formula  symmetry  case  method  remark  result
extra Tl atom in organosilicate glass (SiCOH), CH2 bridge fraction 25%  -  total cell charge 0, mean over cells of the lowest-energy site  r2SCAN  not checked against measurements; the glass is a bond-switching model  dissolution energy relative to bulk Tl 1.67 eV; solution energy relative to an isolated Tl atom -0.41 eV
HfO2 (hafnium dioxide)  P2_1/c  baddeleyite-type, a < b < c setting, β = 100°, [010] compression with zero transverse and shear stresses  r2SCAN  past the first instability in r2SCAN  transverse strain perpendicular to the loading direction and to [100] at 10% compressive strain 4.5 %
the reaction Ru(CH2CHCHCH2)* + O* → Ru* + CH2CHCHCH2O* on Ru(10-15)  -  -  optB88-vdW//rev-vdW-DF2  this method puts whole depositions too far uphill  surface reaction energy ΔE, each adsorbate in its own cell 1.01 eV
gaseous BrCN⁺  -  doublet, cation of: cyanogen bromide  ωB97X-D3(BJ)  -  zero-point energy 0.209 eV
amorphous InGaZnO4  -  O atom (bonded to 2 In, 1 Ga and 1 Zn; 2.95 Å from the defect) at an O vacancy (charge 0; the missing O was bonded to 2 In and 2 Ga; nearest metals In at 1.6 Å, Ga at 2.0 Å, Ga at 2.4 Å, In at 2.6 Å and Zn at 2.9 Å)  LAK on r2SCAN geometries  such values missed their lab check; a learned potential made the glass  ¹⁷O quadrupole coupling constant (C_Q) 1.78 MHz
an O vacancy holding one H in amorphous Ga-Zn oxide (Ga:Zn = 1:1)  -  charge -1, with H bonded to Ga at 1.53 Å, and 2.16 Å from the nearest O  r2SCAN  a learned potential made the glass; this method's wavenumbers just missed their lab check  highest hydrogen mode frequency, harmonic 2082 cm⁻¹; Bader charge of H -0.35 e
silicon oxidation by aqueous H2O2 in the cluster approximation (Si-Si bond of Si(OH)3-SiH3)  -  reactants plus 3 explicit H2O, etchant conc. 1 M, multistep oxidative route  LC-ωPBE-D3(BJ)/SMD//B3LYP-D4  this method missed its lab check; in ωB97M-V/SMD it lies below a neighboring minimum, so is no barrier from that side  first transition-state free energy with respect to infinitely separated reactants (silicon–oxygen bond formation and hydrogen transfer, 25 °C) 73.6 kJ/mol; relative free energy of the second transition structure (H transfer) at 25 °C, with the sum of the isolated reactants set to zero 69.4 kJ/mol
pristine In–O bond near the a-SiO2/a-InGaZnO4 interface (structural model 2)  -  0.4 Å into the amorphous SiO2 from interface 1, total charge 0, reaction: among the atoms of In-O + H2, a step that breaks H-H and forms In-H and O-H  HSE06 + transition-state theory with a kT/h prefactor  one path at one site in one model; a more direct path may be much lower; not checked against measurements  log₁₀ of the forward reaction rate (s⁻¹) including zero-point energy at 125 °C -6.9; log₁₀ of the forward reaction rate (s⁻¹) including zero-point energy at 400 °C 1.4; log10 k_−1 (k_−1 in s⁻¹, reverse step, ZPE-corrected) at 125 °C 10.6; log10 k_−1 (k_−1 in s⁻¹, reverse step, ZPE-corrected) at 400 °C 11.8
an O vacancy with 2 N in place of 2 O beside it near the interface of amorphous Al2O3 on amorphous InGaZnO4  -  2.0 Å into the amorphous Al2O3 from interface 1  r2SCAN  one site in one model; a metastable level in HSE06; the glass itself may hold the carrier; includes a wider rearrangement of the stack; the same calculation in HSE06 missed its lab check  defect level (+3/+2) above E_V of a-InGaZnO4 0.81 eV; defect level (+2/+1) above E_V of a-InGaZnO4 0.63 eV
gaseous ZnEt(NEtMe)  -  name: ethyl(ethylmethylamido)zinc  B2GP-PLYP-D3(BJ)//ωB97X-D3(BJ)  not checked against measurements  vertical ionization potential 7.41 eV; adiabatic IP 7.19 eV
wurtzite GaN  P63mc  Fe on Ga's site next to a vacancy of N, charge +1, spin 5/2, about Cs symmetry, nucleus: Ga with 3 N at 1.93 to 1.94 Å, 3.21 Å from the atom with the most spin, mean of 2 alike  HSE06  -  ⁶⁹Ga quadrupole coupling constant 49.0 MHz; EFG asymmetry parameter η 0.08; local spin population from Voronoi analysis 0.043 electrons; PAW-sphere s spin population of the atom 0.005 electrons; PAW-sphere p spin population of the atom 0.015 electrons; d contribution to the site's PAW-sphere spin magnetisation 0.001 electrons
isolated neutral Cl–Sb diatomic system  -  head-on approach along the lowest potential curve found, at the stated c.m. energy  scalar-relativistic Hartree-Fock  not checked against measurements  r_min(E = 1000 eV) 0.588 Å; r_min(E = 3000 eV) 0.3953 Å
HNEtMe adsorbed on Si0.5Ge0.5(100)-(2×1), with one H on each dimer atom  -  coverage 0.82 per nm², intact  r2SCAN+rVV10  one random arrangement of the alloy  slab deformation energy 0.02 eV; E(adsorbate in adsorbed geometry) − E(relaxed free adsorbate) 0.00 eV; E_int between the deformed adsorbate and surface -0.37 eV; dispersion component of the adsorption energy from the nonlocal correlation functional -0.23 eV
Al3Nb  I4/mmm  off-center Cl on Nb's site, D022 structure  r2SCAN  -  Ω_rel (supercell size: 256 sites) 9.8 Å^3; nearest defect atom–Al distance 2.43 Å; distance of the Cl defect atom from the centre of its site 1.01 Å; QTAIM charge of the Cl defect atom -1.31 e
reaction Ir(EtCp)(cod)* → Ir(EtCp)* + cod* on Ir(111) precovered with 5.0 O per nm²  -  1.61 nm² cell, cod: 1,5-cyclooctadiene  optB88-vdW//rev-vdW-DF2  the same calculation in rev-vdW-DF2 missed its lab check on clean surfaces' barriers; the barrier may be too high, as the path starts above the reactants' lowest state; any barrier to entering the layer is left out; DFT didn't follow the whole path  E_TS − E(gas-phase reactant) 0.06 eV
isolated neutral Ne–Sr diatomic system  -  lowest-energy spin-unrestricted solution found  scalar-relativistic MP2  unlike r2SCAN's  2M_S at R = 0.8 Å 0.00
acetic acid adsorbed on α-cristobalite SiO2(101) with 4.9 F per nm²  -  undissociated, 0.61 molecules/nm²  r2SCAN+rVV10  -  slab deformation energy 0.07 eV; E(adsorbate in adsorbed geometry) − E(relaxed free adsorbate) 0.01 eV; E_int between the deformed adsorbate and surface -0.63 eV; dispersion component of the adsorption energy from the nonlocal correlation functional -0.19 eV
intermetallic YCu  Pm-3m  -  RPBE + Boltzmann transport with electron-phonon scattering  the same calculation in r2SCAN missed its lab check on Hall coefficients for a constant mean free path  weak-field ordinary Hall coefficient at 295 K 1.83 ×10⁻¹⁰ m³/C; 295 K carrier Hall mobility (phonon scattering only) 11 cm²/Vs
intermetallic IrAl  Pm-3m  phosphorus trapped by the iridium vacancy  RPBE on rescaled r2SCAN geometries  not checked against measurements; the real crystal is probably full of vacancies, unlike this ideal one; the small cell strains the interstitial, raising its energy  log₁₀ c_v for 50% P trapping at 100 °C (c_v in vacancies per host atom) -47.3; log₁₀ c_v for 50% P trapping at 400 °C (c_v in vacancies per host atom) -26.3; log₁₀ c_v for 50% P trapping at 800 °C (c_v in vacancies per host atom) -16.6
2H-tungsten(IV) sulfide  P6_3/mmc  Pd_W  HSE06  a charge may not be stable  minimum stable charge state -2 e
the reaction Al(CH3)3* + TaF5* → Al(CH3)3F* + TaF4* on Al-terminated Al3Ta(110)  -  -  harmonic transition-state theory on rev-vdW-DF2  this method missed its lab check on barriers; further bonds break past the saddle  lg(k_f/s⁻¹) at 200 °C, site-normalised, unit coverages -4.5; lg(k_f/s⁻¹) at 300 °C, site-normalised, unit coverages -1.2; lg(k_f/s⁻¹) at 400 °C, site-normalised, unit coverages 1.1; base-10 logarithm of the per-site reverse rate constant in s⁻¹ at 300 °C and unit coverages -4.6
adsorbed cyclo[CH2CH2CH2CH2CH2CH] on the Si-terminated Mo3Si(110) surface  -  -  rev-vdW-DF2  this method missed its lab check  formation energy w.r.t. CH4(g) + H2(g) 3.58 eV
gaseous MoCl(OMe)  -  name: chloro(methoxo)molybdenum  ωB97X-D3(BJ)  -  Hirshfeld partial charge on molybdenum 0.50 e; Hirshfeld partial charge on chlorine -0.30 e; methoxo ligand charge (Hirshfeld) -0.20 e; Hirshfeld spin density on Mo 3.74; Hirshfeld spin density on Cl 0.13; Hirshfeld spin pop. on OMe 0.13
gas-phase reaction BMe2(NiPr2) → BMe2(NHiPr) + propene  -  -  ωB97M(2)//PBE0-D3(BJ)  not checked against measurements  single-step enthalpy barrier at 298 K 340.7 kJ/mol